First-principles data

[PBEsol] Sc2Rh6B (space group Fm-3m), neutral antisite Sc on the Rh sublattice, cell size N_atoms = 36: density of states within about 0.4 eV of the Fermi level = 0.684 states/eV per atom
[r²SCAN+SOC] In8P7As (space group Pmmm), neutral P vacancy (site 3 of 4), cell size N_atoms = 32: density of states within about 0.4 eV of the Fermi level = 0.323 states/eV per atom